DFT-LDA gives Na2TaNbO6 [R3] (remark: doubtful) a hole effective mass (harmonic mean over directions) of 4.427 m0.